First-principles data

an O vacancy with added H near the interface of amorphous HfO2 on amorphous InGaZnO4, 1.0 Å into the amorphous InGaZnO4 from interface 1
functional: DFT-HSE06
remark: one site in one model; includes a wider rearrangement of the stack; a lower structure may be missing; the passivant doesn't stay bonded at the defect; not checked against measurements
binding energy of H relative to interstitial H at 5.8 Å into the amorphous InGaZnO$_4$, positive for bound, E$_F$ at the a-InGaZnO$_4$ VBM: -0.03 eV
E$_{bind}$ (> 0 if bound) relative to interstitial H 5.8 Å into amorphous InGaZnO$_4$, E$_F$ at mid-gap (a-InGaZnO$_4$): -0.03 eV
energy to release H to an interstitial site 5.8 Å into amorphous InGaZnO$_4$, Fermi level at the CBM of amorphous InGaZnO$_4$: -0.03 eV